{"formula": "4H-SiC", "sg": "P63mc", "case": "Cd on Si's site, 4H polytype, hexagonal (h) Si site, charge +1, 3 unpaired electrons, no free-carrier scattering, averaged over directions", "xc": "r2SCAN + T-matrix and Boltzmann transport", "remark": "this method missed its lab check on dopants that give free carriers; the defect's scattering is probably a little low; leaves out scattering by the defect's spin or reorientation", "critical defect density n_c for a 10% loss of lattice thermal conductivity (LTC) at 300 K [cm^-3]": 1.5e+18, "critical defect density n_c for a 50% loss of lattice thermal conductivity (LTC) at 300 K [cm^-3]": 4.4e+19}